Calculated properties

Ni₈Pd₉W₇ (space group Pmmm) was studied in DFT-r2SCAN, where its bulk modulus equals 254 GPa. Cu2GaAlO4 (space group R-3m) was studied in DFT-r2SCAN, where its bulk modulus equals 181 GPa. Ta4Ir5Al (space group P2/m) was studied in DFT-r2SCAN, where its bulk modulus equals 282 GPa. Ca₂O₈Se₃ (space group P1̄) was studied in DFT-r2SCAN, where its bulk modulus equals 40 GPa. GeIn₄Te₄ (space group P3̄m1) was studied in r2SCAN+rVV10, where its bulk modulus equals 25 GPa. PdS₂O₇ (palladium(II) disulfate) (space group Cmcm) was studied in r2SCAN+rVV10, where its bulk modulus equals 19 GPa. Sb2AsSe (space group Cm) was studied in r2SCAN+D4, where its bulk modulus equals 41 GPa. B₆Ba₄N₁₂Sr₅ (space group P4̄3m) was studied in DFT-r2SCAN, where its bulk modulus equals 71 GPa. Al₂Cd₃S₁₁Zn₆ (space group P31m) was studied in r2SCAN+rVV10, where its bulk modulus equals 62 GPa. Within r2SCAN+rVV10, K4Hg2PoSe (space group R-3m) is found to have a bulk modulus of 20 GPa. ScTiNb2C3N (space group P4/nmm) was studied in DFT-r2SCAN, where its bulk modulus equals 272 GPa. Within r2SCAN+rVV10, BaNa₂Pb₂Se₃Te (space group R3m) is found to have a bulk modulus of 39 GPa. Ba₂O₆PdTi (space group Fm3̄m) was studied in r2SCAN+rVV10, where its bulk modulus equals 176 GPa. CuGaPd₂ (space group I4/mmm) was studied in DFT-r2SCAN, where its bulk modulus equals 175 GPa. Bi₂MgTiO₆ (bismuth magnesium titanate) (space group R3) was studied in DFT-r2SCAN, where its bulk modulus equals 99 GPa. Within DFT-r2SCAN, NiPt (space group P3m1) is found to have a bulk modulus of 226 GPa.